Calculated properties

compound, space group, case, method, remark, result
reaction AlH3(N(CH3)3)* → AlH2(N(CH3)3)* + H* on Al-terminated RuAl(100) precovered with 1.9 dmbd per nm², -, "1.61 nm² cell, dmbd: 2,3-dimethylbutadiene", optB88-vdW//rev-vdW-DF2, the same calculation in rev-vdW-DF2 missed its lab check on clean surfaces' barriers; the clean surface's cell may differ in width, ΔETS relative to the clean surface (gas-phase reference for both) 0.21 eV
"initially bare CoSi2(111), ending in a Si-Co-Si trilayer, after adsorbing 12.8 Cl per nm²", -, 1.10 nm² cell, rev-vdW-DF2//r2SCAN+rVV10, "a rebuilt layer, which a real surface needn't reach", Φ 5.41 eV; Δφ vs. the unmodified surface 0.11 eV
"uncovered, distorted (100) face of TaN in its cubic phase", -, "Cl atom (in ClMoO2; bonded to Mo) of the adsorbed product of the step MoO2Cl2 → MoO2Cl* + Cl*, at a coverage of 0.65/nm²", r2SCAN ΔSCF on r2SCAN+rVV10 geometries, "its lab check passed, but had no case like this; the thin slab distorts; the surface is metastable, as it has a lower form; the program warned about the relaxation's electronic state; the slab is probably too thin, so it may be 0.4 eV off; the product may have lower forms", "Cl 2p3/2 BE (vs. EF, one-point calibration to experiment) 198.15 eV"
reaction [Ru(C₂H₃N₃)(H₂O)₅]²⁺ + C₂H₃N₃ ⇌ [Ru(C₂H₃N₃)₂(H₂O)₄]²⁺ + H₂O in aqueous solution, -, "ligand, in any protonation state: 1,2,4-triazole", LC-ωPBE-D3(BJ)/SMD//B3LYP-D4 with no outer waters, the same calculation in ωB97M-V/SMD missed its lab check; the method's mean absolute error on like measurements is 10.4 log units, binding constant expressed as log10 K at 25 °C 7.5
α-aluminium oxide, R-3c, "complex of Mg incorporated on the Al sublattice and C incorporated on the O sublattice, charge +1, atom: O with 1 C at 1.59 Å, 2 Al at 1.87 to 1.98 Å and 1 Mg at 2.04 Å, 1.6 Å from the defect", r2SCAN ΔSCF, such values missed their lab check, "O 1s core-level shift relative to the perfect crystal 1.48 eV; O 1s BE shift due to initial-state effects, relative to the perfect lattice 1.98 eV; final-state relaxation contribution to the O 1s BE shift from the perfect-lattice value -0.50 eV"
"Si(100)-(2×1), with one Br on each dimer atom", -, "Cl atom (in CH3AlCl; bonded to Al) of reacted AlMe2Cl (split into CH3AlBrCl (with Br from the slab, with no bond to the surface) and CH3 (on Si)), coverage 0.85 per nm²", HSE06 ΔSCF on r2SCAN+rVV10 geometries, not checked against measurements; other products may be lower, Cl 2p3/2 BE shift from gas-phase Al(CH3)2Cl Cl bonded to Al -1.33 eV
"a-Si₂N₂O carrying 1.7 NH₂, 3.4 OH and 3.4 NH groups per square nanometre", -, "Cl atom (bonded to B; one of 3 alike) of intact adsorbed BCl3, at a coverage of 0.85/nm²", HSE06 ΔSCF on r2SCAN+rVV10 geometries, "not checked against measurements; one small patch, and a learned potential made the glass; the surface is metastable, as it has a lower form; a bond of the surface opens", Cl 2p3/2 binding energy shift relative to Cl bonded to B in gas-phase BCl₃ -3.59 eV
amorphous In-Ga-Zn-O (In:Ga:Zn = 1:4:1), -, "O atom (bonded to 1 In and 2 Ga; 3.48 Å from the defect) at an O vacancy (charge +2; the missing O was bonded to 2 Ga and 1 Zn; nearest metals Ga at 2.0 Å, Ga at 2.3 Å, Ga at 2.6 Å, Zn at 2.7 Å and In at 3.4 Å)", HSE06 on r2SCAN geometries, such values missed their lab check; a learned potential made the glass; includes a lasting rearrangement of the glass, ¹⁷O quadrupole coupling C_Q (eQV_zz/h) 5.70 MHz